First-principles data

r²SCAN gives Y4BiP2Se (space group P2/m) a lowest optical-branch frequency at the BZ center (negative for an imaginary mode) of 83.81 cm-1.
r²SCAN gives K$_{2}$LuAlO$_{4}$ (space group No. 10) a lowest optical-branch frequency at the BZ center (negative for an imaginary mode) of 75.48 cm-1, an average electronic part of the relative permittivity of 3.306 and an orientationally averaged refractive index in the long-wavelength limit of 1.818.
r²SCAN predicts that orthorhombic CsPbBr$_{3}$ (+1.2% uniaxial strain along [100]) has a lowest optical-branch frequency at the BZ center (negative for an imaginary mode) of 18.98 cm-1, an average electronic part of the relative permittivity of 3.620 and an orientationally averaged refractive index in the long-wavelength limit of 1.903.
PBEsol gives BaSrBi2O2S3 (space group Cm) a lowest optical-branch frequency at the BZ center (negative for an imaginary mode) of 51.96 cm-1, an average electronic part of the relative permittivity of 7.977 and an orientationally averaged refractive index in the long-wavelength limit of 2.824.
PET-MAD-S 1.6 (machine-learned potential) gives LiAlI$_{4}$ (space group No. 82) a lowest optical-branch frequency at the BZ center (negative for an imaginary mode) of 34.42 cm-1.
PBEsol gives Nb$_{2}$PtPd (space group No. 139) a lowest optical-branch frequency at the BZ center (negative for an imaginary mode) of 107.3 cm-1, an ab-plane electron-phonon resistivity at room temperature of 11.26 μΩ cm, a ρ$_{ph}$(300 K) along c of 10.49 μΩ cm, an electron-phonon coupling constant λ of 0.400 and an electronic mean free path at room temperature of 7.799 nm.
PBEsol gives 4H-SiC (space group P63mc) (+1.5% shear strain between [0001] and [1-100]) a lowest optical-branch frequency at the BZ center (negative for an imaginary mode) of 187.9 cm-1.
PBEsol predicts that PtRh$_{2}$ (space group No. 139) has a lowest optical-branch frequency at the BZ center (negative for an imaginary mode) of 125.7 cm-1, an ab-plane electron-phonon resistivity at room temperature of 6.048 μΩ cm, a ρ$_{ph}$(300 K) along c of 6.942 μΩ cm, an electron-phonon coupling constant λ of 0.401 and an electronic mean free path at room temperature of 6.283 nm.
MACE-MPA-0 (machine-learned potential) predicts that NaBaLaI$_{6}$ (space group No. 143) has a lowest optical-branch frequency at the BZ center (negative for an imaginary mode) of 45.18 cm-1.
r²SCAN gives Ca$_{6}$MgCd$_{3}$Al$_{2}$ (space group No. 107) a lowest optical-branch frequency at the BZ center (negative for an imaginary mode) of 37.04 cm-1.
PET-OMat-S (machine-learned potential) predicts that W (space group No. 223) (+1.5% biaxial strain in the (001) plane) has a lowest optical-branch frequency at the BZ center (negative for an imaginary mode) of 94.88 cm-1.
AM05 gives CrB-type ZrSi (+2.4% uniaxial strain along [010]) a lowest optical-branch frequency at the BZ center (negative for an imaginary mode) of 158.7 cm-1.